Crystal & Case & Functional & Remark & Result \\
\hline
AlN & Li–vacancy defect pair (Li_Al–V_N), charge +1, atom: N with 3 Al at 1.81 to 1.84 Å and 1 Li at 1.92 Å, 1.9 Å from the defect & r²SCAN ΔSCF & such values missed their lab check & core-level N 1s binding-energy shift (relative to the perfect crystal) -0.86 eV; initial-state part of the N 1s shift (relative to the perfect crystal) -0.80 eV; final-state (screening) part of the N 1s shift (relative to the perfect crystal) -0.06 eV \\
OH-terminated α-cristobalite SiO2(101) bearing 4.9 single Si–OH groups per square nanometer & N atom (in C9H17HfN2O3; bonded to 2 C and Hf; accepting an H bond from O; one of 2 alike) of the adsorbed product of the step O-Hf(C5H5)(NMe2)2* + O3 → O-Hf(NMe2)2(C5H5O3)* (earlier: HfCp(NMe2)3 binds at O-H and loses NMe2 as HNMe2), adsorption density 0.61 nm⁻² & r²SCAN ΔSCF on r²SCAN+rVV10 geometries & not checked against measurements; the product may have lower forms & core-level N 1s binding-energy shift (relative to N bonded to 2 C and Hf in gaseous HfCp(NMe2)3, a mean over 3 such atoms) 0.61 eV; initial-state part of the N 1s shift (relative to N bonded to 2 C and Hf in gaseous HfCp(NMe2)3, a mean over 3 such atoms) 1.11 eV; final-state (screening) part of the N 1s shift (relative to N bonded to 2 C and Hf in gaseous HfCp(NMe2)3, a mean over 3 such atoms) -0.50 eV \\